## Ba₂LaRhO₆ (#12)
DFT-r2SCAN results
site moments (Rh): 0.96 μB

## Rb₃CrBr₆ (#167)
r²SCAN+U+rVV10 results
site moments (Cr): 2.93 μB

## Mg₁₄CoZn (#38)
DFT-r2SCAN results
site moments (Co): 1.81 μB

## Tl₃GdBr₆ (#14)
r²SCAN+rVV10 results
site moments (Gd): 6.97 μB